First-principles data

Compound & Case & Method & Remark & Result \\
\hline
amorphous SiO2 with 4.1 OH per nm² & reaction O-[C4H12NSi]* + Mo(NMe2)4 → O-Mo(NMe2)3* + [C4H12NSi]NMe2 (Mo(NMe2)4 = tetrakis(dimethylamido)molybdenum) at a full inhibitor layer of bis(dimethylamino)dimethylsilane (bound by SiMe2(NMe2)2 + H* → SiC4H12N* + C2H7N; 2.1 per nm²), 1.45 nm² cell & r²SCAN+rVV10 & not checked against measurements; its electronic state is in doubt; one patch of a glass that a learned potential made; the slab has a lower form & adsorbed-product state energy with respect to the isolated reactants 0.94 eV \\
clean copper (111) surface & bis(ethylcyclopentadienyl)ruthenium adsorbed on a full inhibitor layer of 1,2,4-triazole (bound by triazole → C2H2N3* + ½ H2; 5.4 per nm²), less one molecule per cell,, 1.48 nm² cell & transition-state theory on optB88-vdW//r²SCAN+rVV10 & not checked against measurements; with estimated vibrations & activation energy for molecular desorption from the Arrhenius equation at 250 °C 0.83 eV; log10 of the first-order rate constant for molecular desorption in s⁻¹ at 150 °C 8.3; log10 of the first-order rate constant for molecular desorption in s⁻¹ at 250 °C 10.2; log10 of the first-order rate constant for molecular desorption in s⁻¹ at 350 °C 11.5 \\
clean tungsten (110) surface & reaction [C4H7O]* + MoF6 → F* + [C4H7O]MoF5* at a full inhibitor layer of butanal (bound by butanal → C4H7O* + ½ H2; 4.0 per nm²), 1.48 nm² cell, gas at 10 Pa & transition-state theory on r²SCAN+rVV10 & not checked against measurements; from a constrained structure, not a true saddle; the top may be a constrained point on the way into the layer; with estimated vibrations & log10 of the backward rate constant (s⁻¹) at 400 °C 4.4 \\
clean TiN(100) surface & reaction Ru(tmm)(CO)3 → Ru(tmm)(CO)2* + CO* (Ru(tmm)(CO)3 = tricarbonyl(trimethylenemethane)ruthenium) at a full inhibitor layer of phenylphosphonic acid (bound by PhPO3H2 → PC6H6O3* + ½ H2; 4.5 per nm²), less one molecule per cell,, 1.78 nm² cell, gas at 10 Pa & transition-state theory on optB88-vdW//r²SCAN+rVV10 & not checked against measurements; a higher saddle may lie on the way; from a constrained structure, not a true saddle; with estimated vibrations & Ea(from adsorbed state, 250 °C) in the Arrhenius rate law 2.70 eV; log10 of the forward rate constant from the adsorbed state (s⁻¹) at 250 °C -14.7; log10 of the backward rate constant (s⁻¹) at 250 °C -9.7; decadic logarithm of the reaction probability per incident molecule at 250 °C -26.3 \\
amorphous HfO2 with 6.7 OH per nm², carrying the product of O-H* + Mo(NtBu)2(NMe2)2 → O-Mo(NtBu)2(NMe2)* + HNMe2 & reaction Mo(NtBu)2(NMe2)* + H2 → MoH(NtBu)(NHtBu)(NMe2)*, 2.39 nm² cell & r²SCAN+rVV10 & one patch of a glass that a learned potential made; other bonds change too; the reference surface relaxed to a lower form & transition-state Bader charge of the reacting Mo atom 2.29 e; transition-state Bader charge of the reacting N atom -1.18 e \\
bare Ru(0001) & reaction CoCp2 → C10H9Co* + H* (by C-H scission; CoCp2 = bis(cyclopentadienyl)cobalt) at a full inhibitor layer of acetic acid (bound by AcOH → C2H3O2* + ½ H2; 7.6 per nm²), less one molecule per cell,, 1.57 nm² cell, gas at 10 Pa & transition-state theory on r²SCAN+rVV10 & not checked against measurements; assumes that the H is carried off; with estimated vibrations & lg(r_net / s⁻¹) per site, competing pathways excluded, T = 150 °C -18.1; lg(r_net / s⁻¹) per site, competing pathways excluded, T = 250 °C -14.9; lg(r_net / s⁻¹) per site, competing pathways excluded, T = 350 °C -12.7 \\